DFT results

## thermal-mode ALD of Al$_{3}$Sc, step 1 ScI$_{3}$, step 2 Al(CH$_{3}$)$_{3}$, on the Al$_{3}$Sc(111) growth surface with both Al and Sc in the terminating layer, doses: 10 Pa for 2 s then 100 Pa for 10 s, with 5 s purges
a mean-field microkinetic model on rev-vdW-DF2 (worse than guessing on published processes) results
remark: this model missed its lab check; saturation is unsure, as dense layers rebuild the surface; no growth of Al3Sc, with solid C favoured; that may be false, as this functional puts deposition too far uphill; the co-reactant alone keeps depositing its own metal
net Al gain per ALD cycle at a substrate temperature of 400 °C: 0.73 atoms/nm²
net Sc gain per ALD cycle at a substrate temperature of 400 °C: 0.00 atoms/nm²

## a shorted capacitor of tetragonal (P4mm) PbTiO3 (001) between RuO2-ended SrRuO3(001) electrodes, 21 cation planes thick, ending in PbO, cubic perovskite SrRuO3 strained to fit the film, abrupt single-domain model
PBEsol on r²SCAN+rVV10 geometries results
remark: the same calculation in r2SCAN+rVV10 missed its lab check; carriers spilled into the film in r2SCAN+rVV10, so barriers and fields reflect a pinned band edge, not the interface; includes any change in the interface's bonding
Δφ$_{Bn}$ on switching P from pointing toward the electrode to pointing away from it: 1.23 eV

## the gas-phase ion-pair formation e⁻ + SiF(NH3) → Si(NH3)⁺ + F⁻ + e⁻
PBE0-D3(BJ)//ωB97X-D3(BJ) results
remark: not checked against measurements
minimum energy thermochemically required for the reaction at 0 K: 9.03 eV

## bare W(110) slab, reaction [C4H10O3P]H* + Hf(OtBu)4 → [C4H10O3P]Hf(OtBu)3* + tBuOH (Hf(OtBu)4 = tetrakis(tert-butoxo)hafnium) at a full inhibitor layer of butylphosphonic acid (bound by BuPO3H2 → PC4H10O3* + ½ H2; 5.4 per nm²), less one molecule per cell,, 1.48 nm² cell, gas at 10 Pa
transition-state theory on r²SCAN+rVV10 results
remark: not checked against measurements; a product has no bond to the surface, and might desorb; the reference layer relaxed to a lower form; with estimated vibrations
E$_{A}$ (Arrhenius) for volatile product desorption at 250 °C: 0.87 eV
log10 of the attempt frequency for desorption of the volatile product in s⁻¹ at 250 °C: 16.4
log10 of the desorption rate constant of the gaseous product in s⁻¹ at 250 °C: 8.0